Calculated properties

Tl8S3I2 (space group C2/m) by r²SCAN+rVV10 -> theoretical density 7.25 g/cm^3, E_compound − E_competing phases 73 meV atom⁻¹, E_coh 2.83 eV/atom
monoclinic BaMnSe3 (space group C2/c) by r²SCAN+rVV10 -> theoretical density 5.67 g/cm^3, E_compound − E_competing phases 26 meV atom⁻¹, E_coh 4.11 eV/atom
orthorhombic BaMg2O3 (space group Cmc2_1) by r2SCAN -> theoretical density 4.29 g/cm^3, E_compound − E_competing phases 90 meV atom⁻¹, E_coh 5.14 eV/atom
orthorhombic KCuO2 (space group Cmcm) by r²SCAN+U -> theoretical density 3.24 g/cm^3, E_compound − E_competing phases -39 meV atom⁻¹
orthorhombic CsCuO2 (space group Cmcm) by r²SCAN+U -> theoretical density 4.33 g/cm^3, E_compound − E_competing phases -30 meV atom⁻¹
triclinic ZnNi9O10 (space group P-1) by HSE06 -> theoretical density 6.83 g/cm^3, E_compound − E_competing phases 16 meV atom⁻¹
orthorhombic Ba10GdY4Cu15O35 (space group Pmmm) by r2SCAN -> theoretical density 6.55 g/cm^3, E_compound − E_competing phases 9 meV atom⁻¹, E_coh 5.11 eV/atom, density of states at the Fermi level 0.20 per eV per atom
BaHgS2 (space group Pmc21) by r2SCAN -> theoretical density 5.87 g/cm^3, E_compound − E_competing phases -31 meV atom⁻¹, E_coh 3.49 eV/atom; vs experiment: density 5.92 g/cm³ (measured density)